Crystal; Symmetry; System; Theory; Result; experiment
AlN (110) surface; F4̄3m; 10.8 Å thick; revPBE+D3(BJ); electron affinity 2.71 eV; AlN (phase not stated): electron affinity = 1.9 eV (clean surface, approximate)
WS₂; -; free-standing 2D crystal; LDA; electron affinity 4.02 eV; -
CoZnO₃; R3̄; -; PBEsol; largest spin moment on one atom 0.667 μB; -
Cs2ZnCl4; P21/m; -; PBEsol; formation energy -1.76 eV per atom; Cs2ZnCl4 (Pnma): formation enthalpy = -1340.5 kJ/mol, or -1.9847 eV/atom (298.2 K, solution calorimetry)